Simulation summary

Formula, Space group, System, Functional, Remark, Result, expt.
titanium platinum germanide (TiPtGe), "R3m, no. 160", "point defect O_i⁰, referenced to the elemental phases, 24 atoms per supercell, biaxial ε_∥ = -0.5% in (111)", r²SCAN, -, formation energy E_f -0.3 eV, -
ordered Li2La2Si0.5Ge2.5, "Cm, no. 8", -, PET-MAD-S 1.6 (machine-learned potential), -, formation energy -0.8 eV atom⁻¹, -
cubic perovskite O3SnSr, -, -, GGA-PBE, doubtful, low-frequency dielectric constant 90, "O3SnSr (perovskite, Pnma): static permittivity = 18 (ceramic, 293 K, at 1 MHz)"
indium gallium sulfide (InGaS3), "R3c, no. 161", "point defect Pb_In, substituted fraction x = 1/6", GGA-PBEsol, doubtful, net magnetic moment of the simulation cell (spin only) 0.001 Bohr magnetons; maximum site-projected spin moment 0.000 Bohr magnetons, -
ordered SrHf0.5Zr0.5O3, "P4/mcc, no. 124", -, GGA-PBEsol, -, a 5.726 Å; lattice parameter c 8.290 Å; crystal density 6.609 g/cm³; nearest-neighbor distance averaged over all atoms 2.174 Å; average distance between Hf and its 6 nearest neighbours 2.068 Å, -
ordered Sn0.125Ge0.625Si0.25, "P3m1, no. 156", "point defect Vac_Ge⁰ (next to 4 Si), vs. pure elements, 32 atoms/cell", PET-OMat-S (machine-learned potential), -, formation energy E_f 2.5 eV, -
ordered CdS0.75Te0.25, "R-3m, no. 166", "(11-20) face, film 7.8 angstroms in thickness", GGA-PBEsol, -, electron affinity (EA) 4.8 eV, -
cadmium oxide (CdO), "P4_2/mnm, no. 136", "(001) face, film 7.2 angstroms in thickness", GGA-PBEsol, -, IP 5.9 eV, -
yttrium scandium nitride (YScN2), "P4/mmm, no. 123", "(110) face, film 7.1 angstroms in thickness", GGA-PBE, -, calculated E_g (direct) 0.171 eV, -
cubic SnTe, -, "point defect Sn_Te⁰, in the tin-rich limit, using a cell of 32 atoms", MACE-MPA-0 (machine-learned potential), -, formation energy E_f 0.6 eV, -
MoSSe, "P6_3mc, no. 186", "point defect Vac_Mo⁰, 24-atom simulation cell", HSE03, "doubtful: the step to a band edge, which was taken from another method's bands, may not hold here", calculated energy gap between occupied and unoccupied states 0.000 eV, -
TaNb2Co8Ni, Pmm2, "Mn substituting for Co (site 4 of 8), 12.5% Mn", GGA-PBE, -, "a 3.639 Å; unit cell dimension b 3.667 Å; lattice parameter c 10.95 Å; doped-site bond distance d_avg, averaged over the 12 nearest neighbours 2.591 Å; change in cell volume per atom 0.543 %", -
Fe3PtPdNi intermetallic, "Amm2, no. 38", -, GGA-PBE, -, DOS within ~0.2 eV of E_F 0.551 states/eV per atom; spin polarisation of the electronic states near the Fermi level -51.10 %; maximum site-projected spin moment 2.989 Bohr magnetons, -
CaMnBi2 intermetallic, "P4/nmm, no. 129", "(100) face, film 4.6 angstroms in thickness", LDA, not the ground state, work function 4.2 eV, -
zirconium molybdenum nitride (ZrMoN2), "P-6m2, no. 187", "(11-20) face, film 4.5 angstroms in thickness", GGA-PBE, -, nearest-neighbor distance averaged over all atoms 2.054 Å; slab thickness d between the centres of the outermost atoms 3.048 Å; minimum interatomic distance 2.023 Å, -
HfS2Se2Sn, -, "point defect Sb_Sn in a sheet, with 25% antimony", PW91, -, work function 5.9 eV, -
ordered AlP0.25As0.5Sb0.25, "P3m1, no. 156", "(11-20) face, film 6.1 angstroms in thickness", PET-MAD-S 1.6 (machine-learned potential), -, surface formation energy 0.7 J/m², -
NaLi3H8N4, I-4, "neutral H vacancy (site 2 of 2), 32-atom cell", GGA-PBEsol, doubtful, maximum site-projected spin moment 0.233 Bohr magnetons, -
ordered AlP0.5As0.5, "R3m, no. 160", "(11-20) face, film 6.0 angstroms in thickness", GGA-PBE, -, nearest-neighbor distance averaged over all atoms 2.385 Å; slab thickness d between the centres of the outermost atoms 4.526 Å; minimum interatomic distance 2.337 Å, -
titanium silicide (TiSi2), "Immm, no. 71", "(010) face, film 8.5 angstroms in thickness", GGA-PBE, -, surface formation energy 1.8 J/m², -
ordered Si0.5Ge0.5, "Fm-3m, no. 225", -, PET-OMAD-S (machine-learned potential), -, "aggregate compressional wave velocity V_P 5.391 km s⁻¹; speed of sound (shear waves, polycrystal) 2.838 km s⁻¹; Debye temperature (elastic) 365.6 K", -
zinc-blende AlP, F-43m, "N substituting for P, 1 in 16", GGA-PBE, -, "a 5.430 Å; doped-site bond distance d_avg, averaged over the 4 nearest neighbours 2.006 Å; change in cell volume per atom -4.056 %", -
TiFe, Pm-3m, -, r²SCAN, -, DOS within ~0.4 eV of E_F 0.270 states/eV per atom, -
TiWGe2Si2, F222, "(110) surface, 4.1 Å film", GGA-PBE, -, work function 4.2 eV, -
CdN2Si, "R3m, no. 160", -, WC, -, calculated band gap E_g 0.0 eV, -
In, I4/mmm, "(110) surface, 17.1 Å film", GGA-PBE, -, nearest-neighbor distance averaged over all atoms 3.309 Å; slab thickness d between the centres of the outermost atoms 14.25 Å, -
LiAg3Cl4, C2/m, "(100) surface, 12.8 Å film", MS2, -, IP 6.2 eV, -
Si2GeSn, Pmm2, "neutral Sn interstitial, 32-atom cell, from the pure elements", LDA, -, formation energy E_f 3.6 eV, -
Cd6SSe5, R3, "neutral Cd vacancy (site 4 of 4), 24-atom cell", r2SCAN+D4, "doubtful: the moment doesn't fit the electron count, so bands are partly filled on this k-mesh", net magnetic moment of the simulation cell (spin only) 1.472 Bohr magnetons; maximum site-projected spin moment 0.246 Bohr magnetons, -
E-phase NiSiTi, -, "point defect Sn_Si, substituted fraction x = 1/8", GGA-PBE, doubtful: it includes the strain energy of another functional's geometry, ΔE_sub 2.2 eV, -
ordered CdS0.25Se0.75, "Cm, no. 8", "(010) face, film 10.6 angstroms in thickness", revPBE+D3(BJ), -, IP 5.8 eV, -
InAlPSb, Pm, -, MS2, -, calculated largest gap near E_F 0.477 eV; calculated energy gap between occupied and unoccupied states 0.477 eV, -